{"formula": "orthorhombic CoTeI", "sg": "Pmmn", "case": "+2.4% [100] uniaxial strain, lateral dimensions fixed", "xc": "LDA", "remark": "without LO-TO splitting", "top optical phonon [cm⁻¹]": 247}
{"formula": "CsK2ScP2O8", "sg": "P-3m1", "case": "+2.4% uniaxial strain along [11-20]", "xc": "GGA-PBEsol", "remark": "without LO-TO splitting", "top optical phonon [cm⁻¹]": 1139}
{"formula": "trigonal LaZn2Ge2", "sg": "P-3m1", "xc": "GGA-PBEsol", "remark": "without LO-TO splitting", "top optical phonon [cm⁻¹]": 207}
{"formula": "orthorhombic Ta3W6NbCo2", "sg": "Immm", "xc": "PET-OMat-S (machine-learned potential)", "remark": "without LO-TO splitting", "top optical phonon [cm⁻¹]": 245}
{"formula": "NiAg3", "sg": "Pm-3m", "xc": "r²SCAN", "remark": "without LO-TO splitting", "top optical phonon [cm⁻¹]": 192}
{"formula": "orthorhombic Ga2TaSbO8", "sg": "Cmmm", "xc": "r²SCAN", "remark": "without LO-TO splitting", "top optical phonon [cm⁻¹]": 838}
{"formula": "cubic Ca2AgAu", "sg": "Fm-3m", "xc": "r²SCAN", "remark": "without LO-TO splitting", "top optical phonon [cm⁻¹]": 204}
{"formula": "trigonal CsInMo2O8", "sg": "P-3m1", "case": "cell parameters taken from RbInMo2O8", "xc": "r²SCAN", "remark": "without LO-TO splitting", "top optical phonon [cm⁻¹]": 1001}